Calculated properties

Task: estimate the r²SCAN result for Cu<sub>11</sub>NiY in C2/m.
Answer: B<sub>0</sub> 143 GPa

Q: What does r²SCAN give for HfSe in P-6m2?
A: The B<sub>0</sub> is 136 GPa.

Task: estimate the r2SCAN+rVV10 result for Sr3CaSb2 in Immm.
Answer: B<sub>0</sub> 32 GPa

Task: estimate the r2SCAN+rVV10 result for Tl<sub>3</sub>BSe<sub>3</sub> in P2<sub>1</sub>/m.
Answer: B<sub>0</sub> 22 GPa

Q: What does r2SCAN+rVV10 give for CH5B9Br5Cs in P4/nmm?
A: The B<sub>0</sub> is 12 GPa.

Q: What does r2SCAN+rVV10 give for CdC<sub>2</sub>O<sub>2</sub>N<sub>2</sub>H<sub>6</sub>I<sub>2</sub> in P-1?
A: The B<sub>0</sub> is 16 GPa.

Task: estimate the r²SCAN result for Ru2SmP2 in I4/mmm, No. 139.
Answer: B<sub>0</sub> 153 GPa

Task: estimate the r²SCAN result for Sr3V2H2O5 in Immm.
Answer: B<sub>0</sub> 124 GPa

Task: estimate the r²SCAN result for Ni9Zn2Sb in P4/mmm.
Answer: B<sub>0</sub> 190 GPa

Task: estimate the r2SCAN+rVV10 result for La6AsP2S3 in C2/m.
Answer: B<sub>0</sub> 81 GPa

Q: What does r²SCAN give for Ti<sub>6</sub>FeS<sub>12</sub> in C2/m?
A: The B<sub>0</sub> is 54 GPa.

Q: What does r²SCAN give for Ir<sub>3</sub>Mn in Pmmn?
A: The B<sub>0</sub> is 279 GPa.